Simulation summary

monoclinic MgFe2O3 (magnesium iron oxide) in C2/m | r2SCAN meta-GGA (remark: not the ground state) | calculated band-gap energy: 0.5 eV